Ag2Al3Zn8 (space group P2/m, monoclinic); DFT (r2SCAN); spectral position of the reflectivity minimum 580 nm; R_min at the reflectivity dip 76 %
F6HfV (space group C2/m, monoclinic); hybrid DFT (HSE06); theoretical min. direct gap 4.11 eV; theoretical band-gap energy (incl. SOC) 3.97 eV
C19H16ClNO2 (space group P-1, triclinic); r2SCAN+rVV10; hull distance 213 meV/atom; E_coh per atom 5.14 eV/atom; volumetric mass density 1.43 g/cm^3
AgCl8Li2Pt (space group P-1, triclinic); DFT (r2SCAN); main component V_zz of the EFG tensor at Li 0.068 ×10²¹ V/m²; electric field gradient asymmetry η at the lithium nucleus 0.35; Li quadrupolar coupling magnitude 0.065 MHz; highest nuclear quadrupole resonance frequency of lithium 0.033 MHz; main component V_zz of the EFG tensor at Ag -3.31 ×10²¹ V/m²; electric field gradient asymmetry η at the silver nucleus 0.11